Computed values

| Formula | Space group | Case | Method | Mean nearest-neighbour (NN) spacing [angstrom] | Slab thickness between the outermost nuclei [angstrom] | Shortest nearest-neighbor distance [angstrom] |
|---|---|---|---|---|---|---|
| Cu₈Si (100) | #139 | film 7.5 angstroms in thickness | r2SCAN meta-GGA | 2.434 | 6.057 | 2.416 |